Computed values

r2SCAN+rVV10 gives a free-standing (-111) slab of monoclinic (P21/c) ZrO2 with 6 cation layers (2 H2O on each face, 2 Y_Zr + 1 V_O per 44 Å² cell, dopants mid-film) (remark: not checked against measurements; sensitive to the arrangement of H) a magnitude of the change on doping in the vacuum-level step of 0.43 eV.